Calculated properties

- orthorhombic MnCoIr [Imma]: vdW-DF-cx (remark: not the ground state) net moment 1.69 μB/atom
- orthorhombic NaNiO2 [Cmcm], ↑↓↑↓ spin stacking of (010) planes: DFT (PBEsol) net moment 0.00 μB/atom
- monoclinic CuCrV2O8 [C2/m]: r2SCAN meta-GGA net moment 0.08 μB/atom
- orthorhombic HfVS4 [Cmmm]: WC net moment 0.16 μB/atom
- cubic MgGdIr4 [F-43m]: DFT (PBEsol) net moment 1.15 μB/atom
- trigonal Ba2CrMnO6 [P-3m1], under biaxial strain of +2% in the (0001) plane: DFT (PBE) net moment 0.37 μB/atom
- rhombohedral FePd [R-3m]: r2SCAN meta-GGA net moment 1.69 μB/atom; vs experimental value: FePd (disordered fcc, Fm-3m): saturation moment per atom 1.5 μB (298 K, atomically disordered)
- MnSnTa2O8 [C2/m], +2.4% biaxial strain in the (100) plane: r2SCAN meta-GGA net moment 0.42 μB/atom
- hexagonal GdAgPb [P63/mmc]: DFT (PBEsol) net moment 2.43 μB/atom
- Ca3Fe2O6 [I4/mmm], on the lattice of Sr3Fe2O6: DFT (PBE) net moment 0.74 μB/atom
- monoclinic Lu2Ru3Fe3Si4 [P2/m]: revPBE+U net moment 0.36 μB/atom
- Lu3ScCo2 [Fd-3m]: DFT (PBE) net moment 0.00 μB/atom